{"formula": "Nb4Ge3C", "sg": "P-43m", "xc": "PBEsol", "ρ_calc [g/cm³]": 5.996, "mean NN distance [Å]": 2.215, "lattice parameter a [Å]": 5.502, "Nb-site bond distance averaged over the first neighbor shell [Å]": 2.031}
{"formula": "AlBSb2", "sg": "P3m1", "xc": "PBEsol", "ρ_calc [g/cm³]": 5.009, "mean NN distance [Å]": 2.388, "lattice parameter a [Å]": 3.976, "length of lattice vector c [Å]": 6.811, "⟨dNN⟩ (Al site, 4-fold coordination) [Å]": 2.593}
{"formula": "PtAgSn2", "sg": "P-3m1", "xc": "PBE", "ρ_calc [g/cm³]": 9.989, "mean NN distance [Å]": 2.786, "lattice parameter a [Å]": 4.260, "length of lattice vector c [Å]": 5.717, "⟨dNN⟩ (Ag site, 8-fold coordination) [Å]": 2.915}
{"formula": "MgCd3", "sg": "Pm-3m", "xc": "PBEsol", "ρ_calc [g/cm³]": 7.296, "mean NN distance [Å]": 3.076, "lattice parameter a [Å]": 4.349, "⟨dNN⟩ (Mg site, 12-fold coordination) [Å]": 3.076}
{"formula": "Ga2B2N3P", "sg": "Cm", "xc": "PBE", "ρ_calc [g/cm³]": 4.680, "mean NN distance [Å]": 1.713, "lattice parameter a [Å]": 11.42, "b lattice parameter [Å]": 3.082, "length of lattice vector c [Å]": 5.288, "conventional unit-cell parameter β [°]": 116.8}
{"formula": "ordered SnS0.5Se1.5", "sg": "P-3m1", "case": "P-3m1-ordered, unlike-pair fraction 12%", "xc": "PBE+D3(BJ)", "ρ_calc [g/cm³]": 5.678, "mean NN distance [Å]": 2.688, "lattice parameter a [Å]": 3.800, "length of lattice vector c [Å]": 23.68}
{"formula": "lead carbonate", "sg": "Pnma", "xc": "PBE", "ρ_calc [g/cm³]": 5.738, "mean NN distance [Å]": 1.551, "lattice parameter a [Å]": 7.208, "b lattice parameter [Å]": 9.091, "length of lattice vector c [Å]": 4.721, "⟨dNN⟩ (Pb site, 6-fold coordination) [Å]": 2.586, "experimental value": "density = 6.55 g/cm³ (cerussite), a = 5.19 Å (oP20, on the paper's own axes)"}
{"formula": "ordered PtGe0.25Si0.75", "sg": "Pm", "xc": "PBEsol", "ρ_calc [g/cm³]": 12.78, "mean NN distance [Å]": 2.430, "lattice parameter a [Å]": 5.630, "b lattice parameter [Å]": 3.628, "length of lattice vector c [Å]": 5.961, "conventional unit-cell parameter β [°]": 90.17}
{"formula": "ZrTiGe2", "sg": "Pmma", "xc": "PBEsol", "ρ_calc [g/cm³]": 6.893, "mean NN distance [Å]": 2.694, "lattice parameter a [Å]": 7.609, "b lattice parameter [Å]": 3.811, "length of lattice vector c [Å]": 4.724, "⟨dNN⟩ (Zr site, 12-fold coordination) [Å]": 2.921}
{"formula": "trigonal Se", "sg": "P3221", "xc": "PBE", "ρ_calc [g/cm³]": 4.425, "mean NN distance [Å]": 2.404, "length of lattice vector c [Å]": 5.048, "⟨dNN⟩ (Se site, 2-fold coordination) [Å]": 2.404, "experimental value": "density = 4.81 g/cm³ (gray (metallic), hexagonal, 293 K), a = 4.36, c = 4.95 Å (gray, 298 K)"}
{"formula": "LiNa2CuS2", "sg": "P-6m2", "xc": "PBEsol", "ρ_calc [g/cm³]": 2.874, "mean NN distance [Å]": 2.507, "lattice parameter a [Å]": 3.942, "length of lattice vector c [Å]": 7.752, "⟨dNN⟩ (S site, 3-fold coordination) [Å]": 2.276}
{"formula": "V2MoN3", "sg": "Immm", "xc": "PBE", "ρ_calc [g/cm³]": 7.192, "mean NN distance [Å]": 2.066, "lattice parameter a [Å]": 2.937, "b lattice parameter [Å]": 4.197, "length of lattice vector c [Å]": 8.985, "⟨dNN⟩ (V site, 6-fold coordination) [Å]": 2.077}